Computed values

According to PBE, GeSi2O6 [C222] (+2% uniaxial strain along [001], other dimensions held) has a mean NN distance of 1.655 Å.
At the rev-vdW-DF2 level, Ge3BiGaTe6 [R3m] (+1.2% biaxial strain in the (0001) plane) shows an out-of-plane strain normal to (0001) of -1.471 %.
According to r2SCAN, InBN2 [P3m1] has a directionally averaged hole effective mass (harmonic mean) of 0.424 m_e.
According to LDA, TaSi [P6_3/mmc] (at 3 GPa) (remark: without LO-TO splitting) has a highest-frequency Γ mode without LO–TO splitting of 482 cm^-1.